{"formula": "matsubaraite (Sr4Ti5Si4O22)", "sg": "C2/m", "xc": "r²SCAN", "clamped-ion dielectric permittivity ε(∞)": 3.99, "ionic part of the relative permittivity": 16.7, "n": 2.00, "birefringence δ": 0.192, "sub-gap reflectivity R": 0.111, "electronic polarizability volume [Å³ per formula unit]": 50.8}
{"formula": "FeSn2(BO3)2", "sg": "C2/m", "xc": "r²SCAN+U+rVV10", "first moment of the normalized iron partial phonon density of states [cm^-1]": 199, "first moment of the normalized tin partial phonon density of states [cm^-1]": 117, "first moment of the normalized boron partial phonon density of states [cm^-1]": 880, "first moment of the normalized oxygen partial phonon density of states [cm^-1]": 475}
{"formula": "Zn2SnSiP4", "sg": "I-4", "case": "at 600 K", "xc": "r²SCAN", "cubic-to-harmonic force ratio in percent at classical thermal displacements": 22, "percent 4-phonon contribution to τ⁻¹ of heat-carrying phonons": 14, "wave-like tunneling share of κ_L in percent": 1}
{"formula": "ordered GaSb0.125As0.875", "sg": "F-43m", "case": "valence-band holes", "xc": "HSE06+SOC", "absolute Seebeck coefficient S(T = 300 K) at doping level N = 1e+18 cm⁻³ [μV/K]": 418, "absolute Seebeck coefficient S(T = 300 K) at doping level N = 1e+19 cm⁻³ [μV/K]": 228, "absolute Seebeck coefficient S(T = 300 K) at doping level N = 1e+20 cm⁻³ [μV/K]": 85, "absolute Seebeck coefficient S(T = 300 K) at doping level N = 1e+21 cm⁻³ [μV/K]": 33}
{"formula": "MgIn2F4", "sg": "C2/c", "xc": "r²SCAN", "dimensionless Fröhlich hole–phonon coupling constant": 3.38, "polaron binding energy E_p (holes) [meV]": 120, "average longitudinal optical (LO) phonon energy [meV]": 33}
{"formula": "Au3SbS3", "sg": "R3c", "xc": "r²SCAN", "per-axis rms displacement of Au atoms from equilibrium at 298 K [Å]": 0.140, "per-axis rms displacement of Sb atoms from equilibrium at 298 K [Å]": 0.125, "per-axis rms displacement of S atoms from equilibrium at 298 K [Å]": 0.127}
{"formula": "CuSc2B4O10", "sg": "P21/c", "xc": "r²SCAN", "isochoric specific heat capacity (298 K) [J g⁻¹ K⁻¹]": 0.679}
{"formula": "dehydrated K-natrolite (K2Al2Si3O10)", "xc": "r²SCAN", "clamped-ion dielectric permittivity ε(∞)": 2.29, "ionic part of the relative permittivity": 7.16, "n": 1.51, "birefringence δ": 0.015, "sub-gap reflectivity R": 0.042, "electronic polarizability volume [Å³ per formula unit]": 17.9}
{"formula": "CsLiCrO4", "sg": "P21/c", "xc": "r²SCAN", "ε(0)": 7.2}
{"formula": "MgPdPt4Sb", "sg": "P4/mmm", "xc": "r²SCAN", "electron-phonon resistivity at 300 K [μΩ·cm]": 10.0}
{"formula": "CdBe2Se3", "sg": "Fdd2", "case": "valence-band holes", "xc": "r²SCAN+SOC", "absolute Seebeck coefficient S(T = 900 K) at doping level N = 1e+18 cm⁻³ [μV/K]": 668, "absolute Seebeck coefficient S(T = 900 K) at doping level N = 1e+19 cm⁻³ [μV/K]": 470, "absolute Seebeck coefficient S(T = 900 K) at doping level N = 1e+20 cm⁻³ [μV/K]": 278, "absolute Seebeck coefficient S(T = 900 K) at doping level N = 1e+21 cm⁻³ [μV/K]": 113}
{"formula": "ordered CdSe0.25S0.75", "sg": "Pmn21", "case": "negative charge carriers (e⁻)", "xc": "r²SCAN+SOC", "absolute Seebeck coefficient S(T = 900 K) at doping level N = 1e+18 cm⁻³ [μV/K]": -397, "absolute Seebeck coefficient S(T = 900 K) at doping level N = 1e+19 cm⁻³ [μV/K]": -209, "absolute Seebeck coefficient S(T = 900 K) at doping level N = 1e+20 cm⁻³ [μV/K]": -74}